We ran RPBE ΔSCF on r2SCAN+rVV10 geometries on a C atom (bonded to H, N and 2 C; C-N 1.48 Å, C-C 1.52 to 1.53 Å) of intact adsorbed SiH3(NiPr2) on bare Ru(0001) slab (coverage 0.99 per nm²) (remark: its lab check passed, but had no case like this; at best metastable, as a reacted form is lower) and found that its Fermi-referenced C 1s XPS binding energy calibrated to a single measured peak is 285.38 eV. We ran LAK on r2SCAN geometries on an O atom (bonded to 1 In and 2 Ga; 3.74 Å from the defect) at interstitial H (charge +1; as a hydroxyl; nearest metals Ga at 2.4 Å, Zn at 2.5 Å, Ga at 3.1 Å, In at 3.2 Å and Zn at 3.7 Å) in non-crystalline In–Ga–Zn oxide with [In]:[Ga]:[Zn] = 3:2:1 (remark: such values missed their lab check; a learned potential made the glass) and found that its electric quadrupole coupling constant C_Q of the O-17 nucleus is 4.95 MHz. We ran r2SCAN on an O atom (bonded to 1 In, 1 Ga and 1 Zn; 3.12 Å from the defect) at an O vacancy holding one H (charge -1; as H on metal; the missing O was bonded to 1 In and 2 Zn; nearest metals In at 1.7 Å, Zn at 1.8 Å, Zn at 1.9 Å, Zn at 2.5 Å and Zn at 3.2 Å) in InGaZnO4 (amorphous, low density, 5.24 g/cm³) (remark: such values missed their lab check; a learned potential made the glass; metals trap two of the electrons, and in HSE06 such forms are almost never as stable as charge +1) and found that its electric quadrupole coupling constant C_Q of the O-17 nucleus is 4.70 MHz and its asymmetry η_Q of the quadrupole coupling tensor is 0.20. We ran rev-vdW-DF2 on substitutional P at the Al site 4.4 Å below the Al/Ir-terminated IrAl(110) surface (remark: this method missed its lab check on pure metals) and found that its substitutional impurity formation energy (μ_P set by gaseous PH3 minus 3/2 H2, μ_Al by bulk solid Al) is 2.43 eV. We ran HSE06 on N-doped amorphous In-Zn-O (one N_O, In:Zn = 1:5) (at an O site originally bonded to Zn at 2.02 Å, Zn at 2.04 Å, Zn at 2.05 Å, In at 2.30 Å) (remark: a learned potential made the glass; not checked against measurements, and a related check on crystals missed; the RPA puts such levels lower in energy; one site in one model) and found that its (1+/1-) CTL below the CBM is 0.54 eV. When gaseous Ru(EtCp)Cl is calculated with ωB97X-D3(BJ), the total dipole moment is 4.42 D. When the reaction CCH2CH2CH(O)CHC* + O* → CCHCH2CH(O)CHC* + OH* on W(110) is calculated with harmonic transition-state theory on RPBE//rev-vdW-DF2, the log10 k_fwd (s⁻¹ per site, unit coverages) at 200 °C is -2.0, the log10 k_fwd (s⁻¹ per site, unit coverages) at 300 °C is 0.6, the log10 k_fwd (s⁻¹ per site, unit coverages) at 400 °C is 2.5 and the log10(k_rev/s⁻¹) at 300 °C, per site at unit coverages is 9.3. We ran optB86b-vdW on a bilayer of H-WSTe (S-W-Te from the bottom) on WSe2 in AbA CaC stacking (sites lettered from the bottom, anions in capitals, strained to a common lattice) (remark: not checked against measurements; sensitive to the choice of valence shells) and found that its relative energy with respect to AbA BcB stacking is 7.71 meV per unit cell and its interlayer distance between facing atomic planes is 3.103 Å. When the etch step (*O)3SiBr + HF(g) → (*O)3SiF + HBr(g) (HF replacing Br) on α-cristobalite SiO2(101) with 4.9 single silanols per nm² (1.63 nm² cell) is calculated with HSE06-D3(BJ)//r2SCAN+rVV10 with a CCSD(T) cluster correction (remark: not checked against measurements), the adsorption energy E_ads before reaction (negative = exothermic) is -0.50 eV, the overall reaction energy (isolated reactants to isolated products) is -0.56 eV, the relative energy of the adsorbed product state (separated reactants = 0) is -0.86 eV and the E_des of the gaseous product is 0.30 eV. We ran r2SCAN on an O atom (bonded to 4 In; 3.25 Å from the defect) at an O vacancy holding two H (charge 0; as two H on metals; the missing O was bonded to 2 In, 1 Ga and 1 Zn; nearest metals Ga at 2.2 Å, Zn at 2.2 Å, In at 2.2 Å, In at 2.3 Å and In at 3.6 Å) in amorphous In-Ga-Zn oxide (In:Ga:Zn = 10:1:1) (remark: such values missed their lab check; a learned potential made the glass) and found that its electric quadrupole coupling constant C_Q of the O-17 nucleus is -3.25 MHz and its asymmetry η_Q of the quadrupole coupling tensor is 0.30. When a single Cu adatom at a close-packed step of Mo(110) is calculated with r2SCAN+rVV10 (remark: the slab's magnetism may be an artefact), the nearest-neighbor Mo distance at the step foot is 2.46 Å, the QTAIM charge at the foot of the step is -0.34 e and the unsigned Hirshfeld atomic spin moment at the foot of the step is 0.00 μ_B. When a single Cl adatom on graphene is calculated with r2SCAN+rVV10, the shortest distance to an C atom at the transition state of the lowest-barrier hop is 3.00 Å, the saddle-point height over the outermost atom of the clean surface, lowest-energy hopping path is 2.89 Å, the Bader charge at the saddle point of the lowest-barrier hop is -0.51 e and the absolute Hirshfeld spin moment of the adatom at the saddle point of the easiest hop is 0.40 μ_B. We ran HSE06-D3(BJ)//r2SCAN+rVV10 on the etch step CH3F(g) → CH3 (on 1 N) + F (on 1 Ga) (CH3F breaking its C-F bond) on clean (10-10) facet of GaN (0.99 nm² cell) and found that its calculated thin-slab energy gap before the reaction step, taking surface states into account is 2.82 eV, its energy of the highest occupied state of the initial slab, referenced to vacuum is -6.32 eV, its pre-reaction lowest unoccupied energy level of the slab with respect to vacuum is -3.50 eV, its calculated thin-slab band gap including surface states at the transition state is 2.52 eV and its calculated gap between the highest occupied and lowest unoccupied levels of the thin slab with adsorbed products, including surface states is 2.90 eV. When an O atom (bonded to 2 In, 1 Ga and 1 Zn at 1.92 to 2.30 Å) in non-crystalline In–Ga–Zn oxide with [In]:[Ga]:[Zn] = 4:2:3 (defect-free, quenched sample 2) is calculated with r2SCAN with semicore states (remark: such values missed their lab check; a learned potential made the glass), the electric quadrupole coupling constant C_Q of the O-17 nucleus is -2.66 MHz. We ran r2SCAN on polar orthorhombic (Pca21) HfO2 with La on 12.5% of the cation sites, Ti on 6.25% of the cation sites and compensating vacancies on 3.12% of the O sites (stress-free, one quasi-random Hf26La4Ti2O62 cell, single domain, axis 1 the long one and 3 along the polarization as counted from fluorite) (remark: not checked against measurements; the polar phase is strongly distorted; uncertain, as one strain is very soft) and found that its d31 is -4.5 pm/V, its d32 is 0.9 pm/V, its d15 is -12.6 pm/V and its d24 is 5.0 pm/V. When an O atom (bonded to 1 In and 3 Zn at 1.95 to 2.09 Å) in amorphous In-Zn oxide (In:Zn = 1:3) (defect-free, quenched sample 3) is calculated with r2SCAN (remark: such values missed their lab check; a learned potential made the glass), the electric quadrupole coupling constant C_Q of the O-17 nucleus is 1.92 MHz and the asymmetry η_Q of the quadrupole coupling tensor is 0.52.